Calculated properties

(11-20) In5 N1 P4 surface (R3m), slab thickness = 8.1 Å
functional: r2SCAN
calculated minimum direct energy gap: 1.151 eV